Within GGA-PBEsol, Ag_2 cluster on the clean TiN(100) surface (lowest total energy among the structures sampled, no cluster-surface reaction) (remark: the same calculation in r2SCAN+rVV10 missed its lab check) is found to have an Eb/n relative to isolated adatoms (positive = attractive) of 0.22 eV, an energy required to detach a single atom from the cluster onto the bare surface as an isolated adatom of 0.44 eV, a formation energy per atom relative to the bulk metal of 1.40 eV and an E_bind per atom, free-atom reference (positive = stable) of 1.68 eV.

A surface Al atom (bonded to 3 N, and to C of the adsorbate; 0.1 Å above the adsorbate-free surface's top heavy atom) beside intact adsorbed AlMe3 on bare AlN(10-10) surface (adsorption density 1.08 nm⁻²) was studied in r2SCAN+rVV10 (remark: at best metastable, as a reacted form is lower), where its min. Al-N bond distance equals 1.88 Å, its maximum Al–N bond length equals 1.89 Å and its surface–adsorbate Al–C bond length equals 2.06 Å.